According to r²SCAN+rVV10//rev-vdW-DF2, the reaction CH3CNCH2* → CH3CNCH* + H* on Ni-terminated δ-Ni2Si(100) (axes b < a < c) (remark: the same calculation in rev-vdW-DF2 missed its lab check) has an Ea from the adsorbed reactant of 0.89 eV. According to r2SCAN, a Ga atom (bonded to 4 O at 1.81 to 1.91 Å) in amorphous InGaZnO4 (defect-free, quenched sample 3) (remark: such values missed their lab check; a learned potential made the glass) has a quadrupole interaction constant C_Q of the ⁷¹Ga nucleus of 21.0 MHz and an electric field gradient asymmetry parameter of 0.61. According to r2SCAN, a random bcc Mo0.75Nb0.25 alloy has a lattice parameter (a) of 3.185 Å, an average Mo-Mo bond length of 2.748 Å, an average Mo-Nb bond length of 2.767 Å and an average Nb-Nb bond length of 2.803 Å. According to scalar-relativistic CCSD(T), a pair of neutral S and Pt atoms in vacuum (lowest-energy state found, with respect to the isolated atoms) (remark: not checked against measurements; lacks spin-orbit coupling, which matters here) has an interaction energy at a separation of 1 Å of 128.1 eV, an interaction energy at a separation of 1.1 Å of 77.35 eV, an interaction energy at a separation of 1.2 Å of 46.32 eV, an interaction energy at a separation of 1.3 Å of 26.92 eV, an interaction energy at a separation of 1.4 Å of 14.58 eV and an interaction energy at a separation of 1.5 Å of 6.725 eV. According to optB86b-vdW on r²SCAN geometries, the Co_Ta defect in tetragonal Ta4N5 (space group I4/m) (remark: not checked against measurements) has a solution energy of Co relative to bulk Co and bulk Ta of 3.31 eV. According to r²SCAN on r²SCAN+rVV10 geometries, a C atom (in C3H7Cl2Si; bonded to 3 H and C) of reacted Si(nPr)Cl3 (split into C3H7Cl2Si (on O and Zr) and Cl (on Zr)) on hydroxylated monoclinic ZrO2(-111), with 4.5 bridging OH per nm² (coverage 0.75 per nm²) (remark: other products may be lower) has a Q_Bader of C (ground state) of 0.05 e, a final-state Bader charge of C, including the core-hole charge of -1.08 e and a change in adsorbate Bader electron population from the ground state to the core-hole state (overestimates electron transfer) of 0.12. According to r2SCAN, the K_Si defect in zinc blende GeSi (space group F-43m) has a Q_Bader(K), q = +1 of 0.68 e, a Q_Bader(K), q = 0 of 0.67 e and a Q_Bader(K), q = -1 of 0.66 e. At the r²SCAN+rVV10 level, CO2/Ni(111), clean surface (non-dissociative adsorption, θ = 1.20 nm⁻²) shows a min. d(C–Ni), adsorbate C to surface Ni of 1.86 Å, a min. d(O–Ni), adsorbate O to surface Ni of 2.10 Å and a largest C-O bond length change upon adsorption of 0.141 Å. According to r²SCAN+rVV10, an Mo adatom at a close-packed step on Mo(110) with Ge at alternate step-edge sites (remark: the adatom is metastable, as it's lower once it enters or rearranges the surface; the slab's magnetism may be an artefact; the added element's arrangement is assumed) has an energy change on moving from the terrace to the foot of the step of -0.375 eV. At the r²SCAN-D4//ωB97X-D3(BJ) level, the dissociation of ZrOCl2 into ZrOCl and Cl in the gas phase (remark: not checked against measurements) shows a BDE at 0 K of 5.02 eV. At the RPBE//rev-vdW-DF2 level, the reaction Co(tmeda)Cl2(g) + 4 SiH3Cl(g) → CoSi2(s) + tmeda(g) + 2 SiHCl3(g) + 5 H2(g) (tmeda: tetramethylethylenediamine) (remark: this method missed its lab check, putting depositions too far uphill) shows an electronic energy of reaction of -2.31 eV, a reaction Gibbs energy at 200 °C with all gaseous species at partial pressures of 1 bar of -3.86 eV, a reaction Gibbs energy at 300 °C with all gaseous species at partial pressures of 1 bar of -4.13 eV and a reaction Gibbs energy at 400 °C with all gaseous species at partial pressures of 1 bar of -4.41 eV. According to transition-state theory on r²SCAN+rVV10, (tert-butyl)(dimethylamino)dimethylsilane adsorbed on methylated amorphous SiO2 with 2.8 × 10¹⁴ Si-CH3/cm² and 1.4 × 10¹⁴ OH/cm² (SiOCH model) (supercell area 1.45 nm², p_gas = 10 Pa) (remark: not checked against measurements; one patch of a glass that a learned potential made; the slab may have a lower form) has a log10 of the equilibrium fractional coverage by the intact molecule at 250 °C, ignoring reactions of -7.6. According to r²SCAN on PBEsol geometries, antisite disorder in Al2Lu (space group Fd-3m) (long-range order parameter 0.76, where 1 is ordered and 0 random) has a density of states at the Fermi level of 0.50 states/(eV atom) and an excess energy per atom over the defect-free crystal of 0.165 eV per atom. At the rev-vdW-DF2 level, CH2NH adsorbed on TiN(100) exposing both N and Ti atoms shows a ΔZPE of adsorption of 0.06 eV, a net QTAIM charge on the adsorbate of -0.16 e, a Δφ on adsorption at 1.07 nm² per adsorbate of -0.39 eV and a harmonic ν_max of the adsorbate of 3353 cm^-1. At the r2SCAN level, slip by 1/6[11-2] on (111) in Ru (space group Fm-3m) (beside an intrinsic fault, as in twinning) (remark: not checked against measurements) shows an unstable SFE with respect to the perfect crystal, out-of-plane relaxation only of 187 mJ/m², a fraction of the full slip at which the generalized stacking fault energy peaks, relaxed only along the normal of 0.53, a peak restoring shear stress from the GSFE curve, normal-only relaxation of 15.65 GPa and a generalised planar fault energy at full slip, measured from the fault-free crystal, with relaxation restricted to the normal direction of -427 mJ/m². According to r²SCAN-D4//ωB97X-D3(BJ), the gas-phase dissociative ionization e⁻ + SnH2(tBu) → SnH(tBu) + H⁺ + 2 e⁻ (remark: not checked against measurements) has a 0 K thermochemical threshold energy of 15.78 eV. At the PBE0-D3(BJ) on r²SCAN+rVV10 geometries level, the reaction Sr-O + H2O → Sr-OH + H-O of one molecule with one Sr-O bond in amorphous SrTiO3 (at one 2.65 Å bond picked as typical, with the attacked Sr bonded to 7 O, and the leaving O to 1 Ti and 3 Sr at angles of 101°, 116° and 125° to the bond) (remark: barely checked against measurements; a learned potential made the glass; other bonds change too; probably about 0.2 eV too low, to judge by coupled cluster on molecules; the search is unsure in glasses with a metal; a higher saddle may lie on the way) shows a transition-state energy relative to the gas-phase molecule and pristine glass of 0.08 eV. According to harmonic transition-state theory on rev-vdW-DF2, the reaction RhCl(CO)2* → RhCl(CO)* + CO* on Rh(111) precovered with 23.8 B per nm² (1.01 nm² cell) (remark: this method missed its lab check on clean surfaces' barriers; the layer has a lower arrangement that the search missed; the barrier may be too high, as the path starts above the reactants' lowest state; the surface itself rearranges; the layer rearranges into a lower form than its reference; may be too fast, as any rise to the separated fragments isn't counted) has a log10 of the fraction of gas-phase collisions with the surface that lead to reaction at 300 °C of 0.0. At the transition-state theory on optB88-vdW//r²SCAN+rVV10 level, HfCl4 adsorbed on a full inhibitor layer of methanesulfonic acid (bound by MeSO3H + OH* → CH3SO3* + H2O; 4.2 per nm²), less one molecule per cell, on amorphous HfO2 film surface with an areal OH density of 6.7/nm² (supercell area of 1.19 nm²) (remark: not checked against measurements; one patch of a glass that a learned potential made; the reference layer relaxed to a lower form; with estimated vibrations) shows an activation energy of non-dissociative desorption at 250 °C (Arrhenius) of 1.18 eV, a log10[k_des,mol (s⁻¹)] at 150 °C of 3.5, a log10[k_des,mol (s⁻¹)] at 250 °C of 6.2 and a log10[k_des,mol (s⁻¹)] at 350 °C of 8.0. According to HSE06+rVV10 on r²SCAN+rVV10 geometries, one W atom on free-standing pristine monolayer h-BN (where it lands, in a periodic sheet of 72 atoms) has a HOMO energy relative to the vacuum level on the atom's side of -4.38 eV and an E_LUMO vs. vacuum level on the side with the atom of -2.28 eV. According to ωB97M-V//ωB97X-D3(BJ), dissociative ionization of gaseous OsOCl4 into OsCl4 + O⁺ + 2 e⁻ by electron impact (remark: not checked against measurements; a ground state's spin is unsure) has a 0 K thermochemical threshold energy of 18.25 eV. At the HSE06 level, Ni on Mo's site in free-standing monolayer 2H-MoSe2 (remark: may be a broken-symmetry spin state; such sites, shapes and spins missed their lab check) shows a net spin magnetic moment (q = -2) of 0.0 μ_B. According to ωB97M-V//ωB97X-D3(BJ), an intermediate of the gas-phase ligand exchange MoCp(CO)2(NO) + AlCl3 → MoCl(CO)2(NO) + AlCpCl2 (singlet, both breaking and forming bonds present) (remark: not checked against measurements) has a ΔH(298 K) relative to separated reactants of -26.4 kJ mol⁻¹. According to r²SCAN+rVV10, an antiparallel bilayer of GaS on H-MoTe2 in AbA BaaB stacking (sites lettered from the bottom, anions in capitals, strained to a common lattice) (remark: not checked against measurements) has a valence band maximum at the K point with respect to the top-surface vacuum level of -5.083 eV, a layer-projected weight of the valence band maximum (VBM) on layer 1 from the bottom of 100 %, a layer-projected weight of the valence band maximum (VBM) on layer 2 from the bottom of 0.00 %, a K-point conduction-band minimum (CBM) measured from the upper-surface vacuum level of -3.939 eV, a layer-projected weight of the conduction band minimum (CBM) on layer 1 from the bottom of 100 % and a layer-projected weight of the conduction band minimum (CBM) on layer 2 from the bottom of 0.00 %.